First-principles data

[Pd(OH)<sub>2</sub>(H<sub>2</sub>O)<sub>2</sub>] dissolved in water, singlet square-planar complex by ωB97M-V/SMD//B3LYP-D4 with no outer waters -> IAO partial charge of Pd 0.95 e, mean IAO partial charge on the H₂O ligands 0.15 e, ⟨q<sub>IAO</sub>⟩ of the OH ligands -0.62 e, IAO partial charge of the most positively charged hydrogen atom 0.441 e
monoanion [PdCl<sub>2</sub>(OH)(H<sub>2</sub>O)]⁻ in water solution, singlet square-planar complex by ωB97M-V/SMD//B3LYP-D4 with no outer waters -> IAO partial charge of Pd 0.81 e, average net charge per Cl ligand from IAO population analysis -0.67 e, aqua ligand charge (IAO) 0.14 e, IAO fragment charge of the hydroxido ligand -0.61 e, IAO partial charge of the most positively charged hydrogen atom 0.437 e
[Pd(NH<sub>3</sub>)(OH)(H<sub>2</sub>O)<sub>2</sub>]+ in water, singlet square-planar complex by ωB97M-V/SMD//B3LYP-D4 with no outer waters -> IAO partial charge of Pd 0.95 e, intrinsic atomic orbital charge on the ammonia ligand 0.31 e, mean IAO partial charge on the H₂O ligands 0.16 e, IAO fragment charge of the hydroxido ligand -0.59 e, IAO partial charge of the most positively charged hydrogen atom 0.445 e
[PdCl(OH)(H<sub>2</sub>O)<sub>2</sub>] dissolved in water, singlet square-planar complex by ωB97M-V/SMD//B3LYP-D4 with no outer waters -> IAO partial charge of Pd 0.89 e, IAO charge on the Cl ligand -0.61 e, mean IAO partial charge on the H₂O ligands 0.15 e, IAO fragment charge of the hydroxido ligand -0.58 e, IAO partial charge of the most positively charged hydrogen atom 0.443 e
aqueous species Pd(NH<sub>3</sub>)<sub>3</sub>(H<sub>2</sub>O)²⁺, singlet square-planar complex by ωB97M-V/SMD//B3LYP-D4 with no outer waters -> IAO partial charge of Pd 0.92 e, ⟨q<sub>IAO</sub>(NH3)⟩ per ligand 0.30 e, aqua ligand charge (IAO) 0.18 e, IAO partial charge of the most positively charged hydrogen atom 0.447 e